First-principles data

r2SCAN + harmonic transition-state theory gives migration of the oxygen interstitial in Ag in Fm-3m (remark: this method missed its lab check on diffusivities) a log₁₀[D(100 °C)/(m² s⁻¹)] of -13.3, a log₁₀[D(400 °C)/(m² s⁻¹)] of -10.2, a log₁₀[D(800 °C)/(m² s⁻¹)] of -8.7, an apparent activation energy of the diffusion coefficient at 400 °C of 0.51 eV and a common logarithm of the diffusion frequency factor D₀ in m²/s at 400 °C of -6.3.
r2SCAN+rVV10 + harmonic transition-state theory on rescaled r2SCAN geometries and vibrations gives migration of the fluorine interstitial in NZr in Fm-3m (remark: not checked against measurements) a log₁₀[D(100 °C)/(m² s⁻¹)] of -31.1, a log₁₀[D(400 °C)/(m² s⁻¹)] of -20.0, a log₁₀[D(800 °C)/(m² s⁻¹)] of -14.8, an apparent activation energy of the diffusion coefficient at 400 °C of 1.84 eV and a common logarithm of the diffusion frequency factor D₀ in m²/s at 400 °C of -6.2.